Calculated properties

According to transition-state theory on HSE06-D3(BJ)//r2SCAN+rVV10, the reaction Mo(CO)6 → MoC6O6(NH2)* (in which the surface's Si-N bond parts, with what it took from the surface in brackets) at a full inhibitor layer of methanesulfonic acid (bound by MeSO3H + NH2* → CH3SO3* + NH3; 3.4 per nm²) on amorphous Si3N4 with surface densities of 4.3 NH2 and 4.3 NH per nm² (1.16 nm² supercell, gas pressure 10 Pa) (remark: not checked against measurements; an unconfirmed saddle; its edge-sharing tetrahedra may be unusually reactive; one patch of a glass that a learned potential made; the slab has a lower form; with estimated vibrations) has a log10 of the rate constant of the reaction from the adsorbed state in s⁻¹ (250 °C) of -10.1.